First-principles data

r²SCAN gives Ni2Cu2Al (I4/mmm) (under biaxial strain of +2% in the (001) plane, other dimensions fixed) a density of states within about 0.2 eV of the Fermi level of 0.440 states/eV per atom, an energy relative to the unstrained cell of 10.09 meV/atom and a mean in-plane stress, positive in tension of 6.764 GPa.
HSE06 predicts that HfV2C2 (Immm) has a calculated band gap of 0.0 eV.
PBEsol gives TiTaNb2Mo4 (R-3m) a volume of 16 Å³ per atom.
vdW-DF3-opt2 gives BaSrCa2Bi2O (I4mm) a hole mass (harmonic mean over directions) of 0.176 m_e, a shear modulus (Hill average) of 27.09 GPa, a Young's modulus (Hill average) of 66.75 GPa, an elastic constant C11 of 82.86 GPa and an elastic constant C12 of 31.41 GPa.
r²SCAN predicts that ScAl2BN4 (Pm) has a highest zone-centre vibration of the computed cell of 1020 cm⁻¹.
CHGNet 0.3.0 (machine-learned potential) predicts that La6Sb3Se2S (C2/m) (+1.5% uniaxial deformation along [010]) has a volume of 31 Å³ per atom.
r2SCAN+D4 gives AgAl2S3I (Cm) (remark: doubtful: it includes the strain energy of another functional's geometry) a formation energy of -1.0 eV per atom.
r²SCAN gives MgGa2HfO6 (R3) (-2.4% uniaxial deformation along [11-20]) a static dielectric constant of 15.